Calculated properties

At the transition-state theory on r²SCAN+rVV10 level, one Al adatom on monolayer WSe2 stretched biaxially by 3% (remark: this method missed its lab check on barriers; may depend on the cell and k-mesh) shows a per-path rate constant for hopping in the lowest-barrier direction at 25 °C of 1.3e+07 s⁻¹, a per-path rate constant for hopping in the lowest-barrier direction at 100 °C of 1.7e+08 s⁻¹, a per-path rate constant for hopping in the lowest-barrier direction at 250 °C of 3.3e+09 s⁻¹ and a per-path rate constant for hopping in the lowest-barrier direction at 400 °C of 1.7e+10 s⁻¹. According to r²SCAN on HSE06 geometries, Sr on Hf's site next to interstitial Cu in monoclinic HfO2 (space group P21/c) (charge +2, spin 1/2, about C1 symmetry, nucleus: Hf with 7 O at 2.01 to 2.45 Å, 2.04 Å from the atom with the most spin) has an integrated spin magnetization in the atom's Voronoi volume of -0.014 electrons. At the r²SCAN ΔSCF on r²SCAN+rVV10 geometries level, a C atom (in a molecule with no bond to the surface; bonded to 2 H, C and Si) of intact adsorbed Si(nPr)Cl3 on bare Cu(111) (coverage 1.14 per nm²) (remark: not checked against measurements; at best metastable, as a reacted form is lower) shows a core-level C 1s binding-energy shift (relative to C bonded to 2 H, C and Si in gaseous Si(nPr)Cl3, after adding the adsorbate-free surface's work function) of -1.18 eV, an initial-state part of the C 1s shift (relative to C bonded to 2 H, C and Si in gaseous Si(nPr)Cl3, after adding the adsorbate-free surface's work function) of 0.57 eV and a final-state (screening) part of the C 1s shift (relative to C bonded to 2 H, C and Si in gaseous Si(nPr)Cl3, after adding the adsorbate-free surface's work function) of -1.75 eV. At the DFT-r2SCAN level, interstitial Ni at the Ga core of the 30° Shockley partial in gallium monophosphide (space group F-43m, No. 216) (Burgers vector 1/6⟨112⟩, line along ⟨110⟩, glide plane (111), core structure: glide set, with its core atoms paired along the line, one defect per 15.4 Å of line) shows a Ni nearest-neighbour distance at the dislocation core (q = 0) of 2.23 angstrom, a Löwdin Q(Ni), core site, charge state 0 of 0.53 e, a distance from the dislocation core center to the most stable site, q = 0 of 1.3 angstrom and an excess Voronoi volume of its most stable site in the clean dislocation core, for charge state 0 of 3.8 %. According to r²SCAN on HSE06 geometries, a nearest-neighbor Zn_{Al}–H_{i} pair in corundum (aluminium oxide) (charge -1, spin 1/2, about C3 symmetry, nucleus: O with 4 Al at 1.88 to 1.99 Å and 1 H at 2.04 Å, 2.04 Å from the atom with the most spin, mean of 3 alike) (remark: this charge is never the stable one; in a test radical the isotropic part was over 25% off the all-electron value) has a ¹⁷O isotropic hyperfine coupling constant of -40.6 MHz and an anisotropic ¹⁷O hyperfine coupling constant b (A∥ = a + 2b) of -9.40 MHz. At the harmonic transition-state theory on optB88-vdW//rev-vdW-DF2 level, the reaction Mo((CH3)3CN)2Cl2* → Mo((CH3)3CN)2Cl* + Cl* on Mo(110) precovered with 3.4 C2H5 per nm² (cell cross-section 1.75 nm^2) (remark: the same calculation in rev-vdW-DF2 missed its lab check on clean surfaces' barriers; the saddle has no imaginary mode on a rigid slab; may be too fast, as any rise to the separated fragments isn't counted) shows a log10 of the reactive uptake coefficient at 300 °C, excluding site blocking by the layer of 0.0. According to HISS, an In dangling bond (backed by two P and one O) near the interface of Al2O3 on In-terminated InP(001) (0.4 Å into the InP from interface 2, the lower cation-terminated (001) face of InP against Al2O3, total charge 0, reaction: In• + HCl → In-Cl + H) (remark: one path at one site in one model; the dangling bond's spin starts on another atom; may include a change elsewhere in the stack; not checked against measurements) has an asymptotic reaction energy (separated reactants to separated products) of 0.68 eV. According to LAK on r²SCAN geometries, a Ga atom (neighbours O at 1.80, 1.81, 2.03 and 2.03 Å; nearest metal Ga at 2.76 Å; 2.16 Å from the defect) at an O vacancy (charge +2; the missing O was bonded to 3 Ga; nearest metals Ga at 2.2 Å, Ga at 2.3 Å, Ga at 2.3 Å, Ga at 3.4 Å and In at 3.4 Å) in amorphous indium gallium oxide with an atomic In:Ga ratio of 1:5 (remark: such values missed their lab check; a learned potential made the glass) has a C_Q(⁷¹Ga) of -45.1 MHz and a quadrupolar asymmetry parameter ηQ of 0.55.